Calculated properties

[PBE+U] La3GdO4Cl4 in Pmm2: volume per atom = 19.4 Å³/atom
[DFT-PBE] ordered BaZr0.5Ti0.5O3 in P4/mmm, uniaxially strained by -1.5% along [001]: volume per atom = 14.2 Å³/atom
[PET-OMat-S (machine-learned potential)] Fe5Co4Ni intermetallic in Cmmm, under biaxial strain of +0.8% in the (001) plane: volume per atom = 11.5 Å³/atom
[SevenNet-l3i5 (machine-learned potential)] ordered CaZr0.5Ti0.5O3 in P4/mmm: volume per atom = 13.1 Å³/atom
[DFT-PBE] SrBaHf2O6 in P4/mmm (remark: without LO-TO splitting): ω_max(Γ) = 752 cm⁻¹
[TPSS] magnesium nickel sulfide (MgNi4S6) in R-3: density of states within about 0.4 eV of the Fermi energy = 0.600 states/eV per atom
[GW (G0W0@PBEsol)] 2H-Si0.5Ge0.5: calculated bandgap = 0.88 eV; vs experimental value: Si0.5Ge0.5 (alloy, amorphous): optical gap = 1.45 eV (film, hydrogenated a-Si,Ge:H, about 50 at.% Ge, glow discharge, Tauc plot)
[DFT-PBEsol] delta-tungsten mononitride, under biaxial strain of -1.5% in the (0001) plane: ε_⊥ (normal to the (0001) plane) = 1.274 %
[SevenNet-0 (machine-learned potential)] WSO6, freestanding sheet (remark: without LO-TO splitting): ω_max(Γ) = 1396 cm⁻¹
[MACE-MPA-0 (machine-learned potential)] tin lead germanide (SnPbGe2) in P-4m2: volume per atom = 30.3 Å³/atom
[hybrid DFT (HSE06)] tantalum chromium nitride (TaCrN2) in P4/mmm, under biaxial strain of +3% in the (001) plane: largest single-site spin moment (m_max) = 3.215 μ_B
[DFT-PBEsol] Sr2TiMnTe6 in P-3m1: volume per atom = 28.7 Å³/atom
[GW (G0W0@PBE)] SiZrO4 in I-4m2, -1.2% biaxial strain in the (001) plane: calculated minimum direct band gap = 5.299 eV
[DFT-PBE] scandium indium nitride (Sc5InN6) in C2/m, under biaxial strain of -1.6% in the (001) plane: volume per atom = 11.5 Å³/atom
[DFT (LDA)] indium aluminum nitride (In5AlN6) in P31m: electron band mass = 0.06 m_0
[MACE-MPA-0 (machine-learned potential)] MgCuGaAl3O8 in R3m: elastic tensor component C44 = 65.08 GPa